{"formula": "2H-aluminum nitride", "case": "complex of Ga substituting for Al and B substituting for Al, charge 0, Cs symmetry", "xc": "PBEsol at r²SCAN's lattice", "⟨d(B–N)⟩ over 4 N neighbors of the defect B [Å]": 1.661}